Simulation summary

rev-vdW-DF2 predicts that an adatom of Ge on free-standing monolayer 2H-WSe2 (remark: such values missed their lab check) has a transition level above valence band (+2/+1) of -0.27 eV, a transition level below conduction band (+2/+1) of 1.87 eV, a transition level relative to the vacuum level (+2/+1) of -5.58 eV, a transition level above valence band (+1/0) of 0.40 eV, a transition level below conduction band (+1/0) of 1.20 eV and a transition level relative to the vacuum level (+1/0) of -4.91 eV. HISS predicts that the Ru interstitial (Ru_i) in monoclinic hafnium oxide (space group P21/c, monoclinic) (total spin moment of 2 μB in the +2 charge state and 1 μB in the +1 charge state) (remark: the spin is unsure; this method missed its lab check) has a transition level above valence band (+2/+1) of 3.33 eV and a transition level below conduction band (+2/+1) of 3.25 eV. DD-r2SCAN predicts that the Ir interstitial (Ir_i) in wurtzite gallium nitride (total spin moment of 1 μB in the +2 charge state and 0 μB in the +1 charge state) (remark: one charge is never the lowest (negative U)) has a transition level above valence band (+2/+1) of 1.18 eV and a transition level below conduction band (+2/+1) of 2.51 eV. r²SCAN gives a Si self-interstitial (Si_i) in 4H-silicon carbide (space group P63mc, hexagonal) (spin magnetic moments of 0 and 1 μB in charge states +4 and +3, respectively, metastable in charge state +4) (remark: one charge is never the lowest (negative U); one charge would lose its carrier to a band; this method missed its lab check) a transition level above valence band (+4/+3) of -0.35 eV and a transition level below conduction band (+4/+3) of 2.96 eV. DD-RSH-CAM gives Fe substituting for Ba (FeBa) in rhombohedral barium titanate (remark: less sure for a partly filled d or f shell; the carriers may be the host's own; a charge may not be stable; this method missed its lab check) a transition level above valence band (0/-2) of 3.86 eV and a transition level below conduction band (0/-2) of 1.44 eV. HSE06 predicts that the Ni interstitial (Ni_i) in cuprous oxide (space group Pn-3m, cubic) (remark: a lower state may be missing; spin-orbit coupling matters here, and is left out; less sure for a partly filled d or f shell; this method missed its lab check) has a transition level above valence band (+1/0) of 1.07 eV and a transition level below conduction band (+1/0) of 0.97 eV. DD-r2SCAN gives the F-Al pair (FO–AlLa) in hexagonal lanthanum oxide (ground-state configuration in each charge state) (remark: not checked against measurements) a transition level above valence band (+1/0) of 5.20 eV, a pressure coefficient of the transition level's height above the valence band (+1/0) of 7 meV/GPa and a pressure coefficient of the transition level's depth below the conduction band (+1/0) of -4 meV/GPa. G₀W₀@r2SCAN + r2SCAN relaxation energies gives As on In's site in InAl7N8 (space group Cm) (an ordered alloy) (remark: the host's gap may be too narrow; not converged with the cell's size; not checked against measurements) a transition level above valence band (+2/0) of 3.45 eV. r2SCAN with HSE06 band edges gives the As interstitial (As_i) in alpha-gallium oxide (space group R-3c, rhombohedral) (remark: a lower state may be missing; an unsure finite-size correction; the host's gap may be too narrow) a transition level above valence band (+3/+1) of 3.51 eV and a transition level below conduction band (+3/+1) of 1.12 eV. r2SCAN+rVV10 gives free-standing 1T-PtSe2 monolayer with Pd at the Pt site (remark: such values missed their lab check) a transition level above valence band (0/-1) of 1.70 eV, a transition level below conduction band (0/-1) of -0.13 eV and a transition level relative to the vacuum level (0/-1) of -4.25 eV. HISS predicts that Cd on Si's site in beta-Si3N4 (space group P63/m) (net spin 1 μB at charge +1 and 2 μB at charge 0) (remark: the spin is unsure; this method missed its lab check) has a transition level above valence band (+1/0) of 0.46 eV and a transition level below conduction band (+1/0) of 6.16 eV. r2SCAN+rVV10 predicts that free-standing 2H-MoS2 monolayer with Cu at the S site (remark: such values missed their lab check) has a transition level above valence band (+1/0) of 0.53 eV, a transition level below conduction band (+1/0) of 1.24 eV, a transition level relative to the vacuum level (+1/0) of -5.63 eV, a transition level above valence band (0/-1) of 1.50 eV, a transition level below conduction band (0/-1) of 0.27 eV and a transition level relative to the vacuum level (0/-1) of -4.66 eV. HSE06 predicts that W substituting for Hf (WHf) in HZO (space group Pc, monoclinic) (total spin moment of 1 μB in the +1 charge state and 2 μB in the 0 charge state) has a transition level above valence band (+1/0) of 3.45 eV and a transition level below conduction band (+1/0) of 2.17 eV. HSE06 predicts that a lattice vacancy (VC) in carbon (space group Fd-3m, cubic) (total spin moment of 0 μB in the +2 charge state and 1 μB in the +1 charge state) has a transition level above valence band (+2/+1) of 0.27 eV and a transition level below conduction band (+2/+1) of 5.03 eV. DD-r2SCAN gives N on Ge's site next to a vacancy of Ge in diamond-cubic Ge (space group Fd-3m) (net spin 0 μB at charge -1 and 1 μB at charge -2) (remark: the spin is unsure; depends on the cell's size) a transition level above valence band (-1/-2) of 0.37 eV and a transition level below conduction band (-1/-2) of 0.34 eV. r2SCAN+rVV10 + SOC predicts that free-standing 1T-SnS2 monolayer with Si at the Sn site (remark: such values missed their lab check) has a transition level above valence band (+2/0) of -0.04 eV, a transition level below conduction band (+2/0) of 2.00 eV and a transition level relative to the vacuum level (+2/0) of -7.16 eV.